Simulation summary

According to r2SCAN+rVV10, monoclinic CoIrBi6 (C2/m, no. 12) has a Drude plasma frequency of 0.77 eV, a Fermi velocity vF (rms) of 3.58 ×10⁵ m/s, a product of resistivity and mean free path of 316 ×10⁻¹⁶ Ω m², a minimum unscreened plasma frequency of 0.76 eV, a largest intraband plasma frequency of 0.79 eV and a product of resistivity and electron mean free path along the most favourable axis of 300 ×10⁻¹⁶ Ω m².
At the r2SCAN+rVV10 level, monoclinic C8H22I6N2Sn2 (C2/c, no. 15) shows an average volume per atom of 14.4 Å³ per atom.
At the r2SCAN+rVV10 level, orthorhombic Rb2PdP2 (Cmcm, no. 63) shows an energy separation ΔE to the next valence band of 0.40 eV.
According to r2SCAN, rhombohedral Sc4Ru2Zn (R-3m, no. 166) has a formation energy per atom of -0.43 eV atom⁻¹.
At the r2SCAN level, monoclinic ScPd2Al2 (C2/m, no. 12) shows an abs(CQ) for Pd of 54.6 MHz, a highest ν_NQR(Pd) of 14.8 MHz, a main component Vzz of the EFG tensor at Al of -1.86 ×10²¹ V/m², a ηQ(Al) of 0.40, an abs(CQ) for Al of 6.58 MHz and a highest ν_NQR(Al) of 1.92 MHz.
At the r2SCAN level, orthorhombic V2CoNi5 (Pbam, no. 55) shows a formation energy per atom of -0.15 eV atom⁻¹.
According to r2SCAN, trigonal Ba3GaPu2O9 (P-3m1, no. 164) has a DOS at EF with SOC of 0.33 per eV per atom.
At the r2SCAN+rVV10 level, triclinic Rb2SiTe2S (P-1, no. 2) shows a Rb 4p orbital occupancy per atom of 6.0, a rubidium 4p band centre (filled states only, valence band top at zero) of -10.79 eV, a Si 3p orbital occupancy per atom of 2.3, a Te 5s orbital occupancy per atom of 1.8, a tellurium 5s band centre (filled states only, valence band top at zero) of -9.85 eV and a Te 5p orbital occupancy per atom of 4.8.
According to r2SCAN, trigonal LaZrNi2As2 (P-3m1, no. 164) (remark: metallic, and in good metals electrons carry most of the heat) has a K/μ of 2.15, a longitudinal wave speed cL of 5.26 km s⁻¹, a sound velocity vT (shear mode) of 2.82 km s⁻¹, an average acoustic velocity of 3.15 km s⁻¹, a ΘD of 356 K and a κL,min of 0.88 W m-1 K-1.
According to r2SCAN+U, monoclinic Cs2PuCl4F2 (C2/m, no. 12) has a shortest Pu–F bond length of 2.09 Å, a shortest Pu–Cl bond length of 2.64 Å and a shortest Cs–F bond length of 3.04 Å.
At the r2SCAN+rVV10 level, triclinic C22H12MnO8 (P-1, no. 2) shows an average Bader charge of Mn of 1.64 e, an average Bader charge of H of 0.17 e, an average Bader charge of C of 0.29 e and an average Bader charge of O of -1.27 e.
According to r2SCAN shifted to the HSE06 gap, orthorhombic CaZnP14 (Pnma, no. 62) has a calculated optical absorption onset relative to Eg of 0.25 eV, a photon energy at which the direct absorption coefficient reaches 10 μm⁻¹ of 2.59 eV, a coefficient of direct absorption for 589 nm light of 0.67 per μm and an ideal solar cell efficiency for a 0.5 μm thick absorber with direct absorption only of 17.4 %.
At the r2SCAN+rVV10 level, rhombohedral ordered Sn0.75Ge0.25Te (R3m, no. 160) shows a shear modulus G of 23.2 GPa, an elastic modulus (E) of 57.5 GPa, a negative ratio of transverse to axial strain of 0.24, a density of 6.25 g cm⁻³, a bulk modulus −V(∂P/∂V) of 35.8 GPa and a universal elastic anisotropy index of 3.0.
According to HSE06, triclinic Na4PuO4(OH)3·2H2O (P-1, no. 2) has a calculated lowest direct bandgap of 3.70 eV.
According to r2SCAN, orthorhombic ordered Rb0.25K0.75F (Cmmm, no. 65) has an energy separation ΔE to the next valence band of 0.00 eV.
According to r2SCAN, rhombohedral ScBe3As3 (R-3, no. 148) has an average volume per atom of 16.6 Å³ per atom.
At the r2SCAN level, monoclinic Na3Ca2TaS6 (C2/m, no. 12) shows a mean Na Bader volume of 9.4 Å^3, a mean Ca Bader volume of 13.0 Å^3, a mean Ta Bader volume of 12.1 Å^3 and a mean S Bader volume of 32.3 Å^3.
According to r2SCAN, monoclinic Ti4V2Ge3C3 (C2/c, no. 15) has an average volume per atom of 12.7 Å³ per atom.
At the r2SCAN level, BaSrIn (Pnma) shows a Fermi-level density of states of 1.29 per eV per atom.
At the r2SCAN level, tetragonal Pt2MnAl (P4/mmm, no. 123) shows a Fermi-level density of states of 0.20 per eV per atom.
According to r2SCAN, monoclinic Pd4Pt3Zn2 (C2/m, no. 12) (remark: metallic, and in good metals electrons carry most of the heat) has a K/μ of 3.49, a longitudinal wave speed cL of 4.37 km s⁻¹, a sound velocity vT (shear mode) of 1.99 km s⁻¹, an average acoustic velocity of 2.24 km s⁻¹, a ΘD of 273 K and a κL,min of 0.78 W m-1 K-1.
At the r2SCAN level, FePd3Pt2 (P21/m) shows a μ_0M_s of 0.66 T and a spin polarization at the Fermi level of -45 %.
At the r2SCAN level, rhombohedral La4InGa2 (R-3m, no. 166) shows an average volume per atom of 30.5 Å³ per atom.
According to r2SCAN, hexagonal Sc2AgZn6 (P6/mmm, no. 191) has an interband ε2 at 0.5 eV of 47, an interband ε2 at 0.75 eV of 84, an interband ε2 at 1 eV of 46, an interband ε2 at 1.25 eV of 25, an interband ε2 at 1.5 eV of 21 and an interband ε2 at 2 eV of 16.
According to r2SCAN+rVV10, orthorhombic GeS (Amm2, no. 38) has an interband ε2 at 0.5 eV of 1.4, an interband ε2 at 0.75 eV of 1.3, an interband ε2 at 1 eV of 1.4, an interband ε2 at 1.25 eV of 1.5, an interband ε2 at 1.5 eV of 2.0 and an interband ε2 at 2 eV of 7.9.
According to r2SCAN, monoclinic RbSrNbO4 (P21/m, no. 11) has an average volume per atom of 21.1 Å³ per atom.
According to r2SCAN, monoclinic Cu3Ag (P21/m, no. 11) has a Cu 3d orbital occupancy per atom of 9.8, a Cu 3d-band center vs. EF (occupied states) of -2.81 eV, an Ag 4d orbital occupancy per atom of 9.8 and an Ag 4d-band center vs. EF (occupied states) of -5.27 eV.
At the r2SCAN+rVV10 level, AgBi3 (Imm2) shows an average volume per atom of 28.8 Å³ per atom.
According to r2SCAN, rhombohedral TaNb6Ni6 (R-3m, no. 166) has a Fermi-level density of states of 0.89 per eV per atom.
At the r2SCAN level, hexagonal SrIn5 (P6/mmm, no. 191) shows an average volume per atom of 27.8 Å³ per atom.
According to r2SCAN, ZrTa5C5 (C2/m) has a real dielectric function ε1(633 nm) of 5.3 and an ε2 at 633 nm of 19.
At the r2SCAN level, monoclinic BaNbF7 (P21/m, no. 11) shows an elastic constant C11 of 55.5 GPa, an elastic constant C12 of 34.1 GPa, an elastic constant C13 of 25.2 GPa, an elastic constant C22 of 97.5 GPa, an elastic constant C23 of 33.5 GPa and an elastic constant C33 of 84.5 GPa.